DFT results

[PBEsol+Gutzwiller with U = 3 eV] HNi₉ in P-3m1, #164, u: 3.0: ratio of the Gutzwiller effective mass to the band mass = 1.07, γ per f.u. (Gutzwiller) = 65.9 mJ/(mol K²), RMS local magnetic moment along one axis on the most magnetic site (Gutzwiller approximation) = 1.22 μ_B